DFT results

[MACE-MPA-0 (machine-learned potential)] ordered Ta0.25Nb0.75N (Pmm2), neutral N monovacancy (next to 5 Nb and 1 Ta), 32-atom cell, from the pure elements: formation energy = 3.35 eV
[DFT-HSE06] zinc-blende HgSe(110) surface, 11.1 Å film: computed bandgap energy = 0.95 eV [experiment: bulk HgSe (F-43m): band gap = 0.0 eV (zero-gap material)]
[DFT-PBEsol] Al2PSb (P3m1), (11-20) surface, 8.2 Å film: electron affinity (EA) = 3.92 eV
[DFT (LDA)] AgP2SbSe6 (C2), 2D sheet, 2 layers: hole effective mass (harmonic mean over directions) = 0.846 m0
[DFT (LDA)] Fe3MnPtNi (P4mm) (remark: doubtful): density of states within about 0.2 eV of the Fermi energy = 0.945 states/eV per atom, spin polarisation near the Fermi level = -3.92 %, largest local spin magnetic moment μ_spin = 2.565 μ_B
[DFT-PBE] MnBiSbTe4, sheet: electron affinity (EA) = 3.79 eV
[DFT-PBE] SrCeO3 (P3m1), neutral Sr monovacancy, under -1.5% of biaxial strain in the (0001) plane (on the ordered crystal's own axes), 45-atom cell: mean outward NN displacement Δr around the defect = 0.101 angstrom, maximum atomic displacement in the host lattice = 0.226 angstrom
[DFT-PBE] ordered In0.8Al0.2P0.4As0.6 (R3m): frequency of the lowest Γ-point optical mode (negative values denote imaginary frequencies) = 33.56 cm-1